Simulation summary

According to r2SCAN+rVV10, SiCl4 adsorbed on bare Au(111) (coverage 0.86 per nm², intact) (remark: the real surface's reconstruction is left out) has a shortest nonbonded distance from adsorbate Cl to surface Au of 3.30 Å and a largest change in Si-Cl bond length on adsorption of 0.004 Å.